{"formula": "a-InGaZnO₄ at a low density of 4.75 g/cm³", "case": "Zn atom (bonded to 3 O at 1.80 to 1.97 Å), defect-free, quenched sample 6", "xc": "r²SCAN with semicore states", "remark": "such values missed their lab check; a learned potential made the glass", "nuclear quadrupole coupling constant C_Q of ⁶⁷Zn [MHz]": 54.6}
{"formula": "amorphous In-Ga-Zn-O (In:Ga:Zn = 1:2:1)", "case": "Zn atom (bonded to 5 O at 1.96 to 2.19 Å), defect-free, quenched sample 2", "xc": "LAK on r²SCAN geometries", "remark": "such values missed their lab check; a learned potential made the glass", "nuclear quadrupole coupling constant C_Q of ⁶⁷Zn [MHz]": -23.2}
{"formula": "non-crystalline In-Zn oxide of metal composition In:Zn = 1:1", "case": "Zn atom (bonded to 4 O at 1.94 to 2.00 Å), defect-free, quenched sample 2", "xc": "DFT (r2SCAN)", "remark": "such values missed their lab check; a learned potential made the glass; the sign means little, as η is near 1", "nuclear quadrupole coupling constant C_Q of ⁶⁷Zn [MHz]": -16.1, "electric field gradient asymmetry parameter": 0.90}
{"formula": "non-crystalline Ga-Zn oxide of metal composition Ga:Zn = 1:2", "case": "Zn atom (bonded to 4 O; 3.61 Å from the defect) at interstitial H (charge -1; as a hydroxyl; nearest metals Zn at 2.5 Å, Zn at 2.7 Å, Zn at 2.8 Å, Ga at 2.9 Å and Ga at 3.0 Å)", "xc": "LAK on r²SCAN geometries", "remark": "such values missed their lab check; a learned potential made the glass; it may ionize in a larger cell; metals trap two of the electrons, and in HSE06 such forms are almost never as stable as charge +1", "nuclear quadrupole coupling constant C_Q of ⁶⁷Zn [MHz]": -17.9}
{"formula": "amorphous In-Ga-Zn oxide (In:Ga:Zn = 1:3:6)", "case": "Zn atom (bonded to 4 O; 3.57 Å from the defect) at an O vacancy (charge 0; the missing O was bonded to 1 In, 2 Ga and 1 Zn; nearest metals Ga at 1.7 Å, Ga at 1.7 Å, Zn at 1.8 Å, In at 2.7 Å and Ga at 3.2 Å)", "xc": "LAK on r²SCAN geometries", "remark": "such values missed their lab check; a learned potential made the glass", "nuclear quadrupole coupling constant C_Q of ⁶⁷Zn [MHz]": 42.7}
{"formula": "amorphous In-Ga-Zn-O (In:Ga:Zn = 5:1:3)", "case": "Zn atom (bonded to 4 O; 3.92 Å from the defect) at an O vacancy (charge 0; the missing O was bonded to 3 In and 1 Zn; nearest metals Zn at 1.6 Å, In at 2.0 Å, In at 2.2 Å, In at 2.4 Å and In at 3.6 Å)", "xc": "HSE06 on r²SCAN geometries", "remark": "such values missed their lab check; a learned potential made the glass; it may ionize in a larger cell", "nuclear quadrupole coupling constant C_Q of ⁶⁷Zn [MHz]": 16.9}
{"formula": "non-crystalline In-Zn oxide of metal composition In:Zn = 1:3", "case": "Zn atom (bonded to 4 O; 3.09 Å from the defect) at an O vacancy holding one H (charge -1; as H on metal; the missing O was bonded to 1 In and 3 Zn; nearest metals In at 1.4 Å, Zn at 1.8 Å, Zn at 2.1 Å, Zn at 2.7 Å and Zn at 3.3 Å)", "xc": "DFT (r2SCAN)", "remark": "such values missed their lab check; a learned potential made the glass; it may ionize in a larger cell; metals trap two of the electrons, and in HSE06 such forms are almost never as stable as charge +1", "nuclear quadrupole coupling constant C_Q of ⁶⁷Zn [MHz]": -25.6, "electric field gradient asymmetry parameter": 0.68}
{"formula": "amorphous In-Ga-Zn-O (In:Ga:Zn = 4:1:1)", "case": "Zn atom (bonded to 4 O at 1.92 to 2.08 Å), defect-free, quenched sample 3", "xc": "HSE06 on r²SCAN geometries", "remark": "such values missed their lab check; a learned potential made the glass", "nuclear quadrupole coupling constant C_Q of ⁶⁷Zn [MHz]": 23.7}